Calculated properties

standard-density a-SiO2 network prepared by the bond-switch technique, reaction Si-O + H2 → Si-H + H-O of one molecule with one Si-O bond, for one representative 1.61 Å Si–O bond, attacked Si coordinated by 4 O, leaving O by 2 Si, Si–O–Si angle 146° by PBE0-D3(BJ) on r2SCAN+rVV10 geometries (remark: not checked against measurements; the glass is a bond-switching model) → pre-reaction complex (PRC) formation energy from the free gas molecule and the empty glass host 0.06 eV
non-crystalline LaAlO3, reaction Al-O + H2S → Al-SH + H-O of one molecule with one Al-O bond, attack on Al with 4 O ligands, at one bond of length 1.73 Å selected for a low TS, leaving O attached to 2 Al and 1 La at 114° and 138° relative to the bond by PBE0-D3(BJ) on r2SCAN+rVV10 geometries (remark: not checked against measurements; a learned potential made the glass; other bonds change too; the search is unsure in glasses with a metal; includes a lasting rearrangement of the glass) → pre-reaction complex (PRC) formation energy from the free gas molecule and the empty glass host 0.79 eV
non-crystalline WO3, reaction W-O + HBr → W-Br + H-O of one molecule with one W-O bond, for one representative 1.91 Å W–O bond, attacked W coordinated by 5 O, leaving O by 2 W, W–O–W angle 108° by r2SCAN on r2SCAN+rVV10 geometries (remark: not checked against measurements; a learned potential made the glass; its cells are open ones, with large voids; the search is unsure in glasses with a metal) → pre-reaction complex (PRC) formation energy from the free gas molecule and the empty glass host -0.32 eV
non-crystalline GeO2, reaction Ge-O + CH3OH → Ge-OCH3 + H-O of one molecule with one Ge-O bond, one bond selected for low E_product, r = 1.77 Å, θ(Ge–O–Ge) = 111°, nearest neighbors of attacked Ge: 4 O, of leaving O: 2 Ge by PBE0-D3(BJ) on r2SCAN+rVV10 geometries (remark: not checked against measurements; a learned potential made the glass; other bonds change too) → pre-reaction complex (PRC) formation energy from the free gas molecule and the empty glass host -0.80 eV
non-crystalline Ta2O5, reaction Ta-O + CH3OH → Ta-OCH3 + H-O of one molecule with one Ta-O bond, at one 1.97 Å bond selected for low transition-state and product energies, attacked Ta coordinated by 6 O, leaving O by 2 Ta, Ta–O–Ta angle 171° by r2SCAN+rVV10 (remark: not checked against measurements; a learned potential made the glass; other bonds change too; the search is unsure in glasses with a metal) → pre-reaction complex (PRC) formation energy from the free gas molecule and the empty glass host -0.36 eV
amorphous Nb2O5, reaction Nb-O + H2 → Nb-H + H-O of one molecule with one Nb-O bond, at one 1.86 Å bond picked as typical, with the attacked Nb bonded to 6 O, and the leaving O to 2 Nb at an angle of 145° to the bond by r2SCAN+rVV10 (remark: not checked against measurements; a learned potential made the glass; the search is unsure in glasses with a metal) → pre-reaction complex (PRC) formation energy from the free gas molecule and the empty glass host 0.08 eV
non-crystalline Hf2Si2O5N2, reaction Si-O + NH3 → Si-NH2 + H-O of one molecule with one Si-O bond, one 1.61 Å Si–O bond chosen for a low transition state, attacked Si bonded to 3 O and 1 N, leaving O bonded to 1 Si and 1 Hf at 166° to the bond by r2SCAN+rVV10 (remark: not checked against measurements; a learned potential made the glass; other bonds change too; the search is unsure in glasses with a metal) → pre-reaction complex (PRC) formation energy from the free gas molecule and the empty glass host -0.70 eV
hydrogenated a-Si containing 10 atomic percent hydrogen (represented by H12Si108), reaction Si-Si + CH3OH → Si-OCH3 + H-Si of one molecule with one Si-Si bond, at one representative 2.38 Å bond, attacked Si coordinated to 4 Si, leaving Si coordinated to 4 Si at 96°, 110° and 131° to that bond by r2SCAN+rVV10 (remark: not checked against measurements; a learned potential made the glass; some cells of the glass have a lower form) → pre-reaction complex (PRC) formation energy from the free gas molecule and the empty glass host -0.12 eV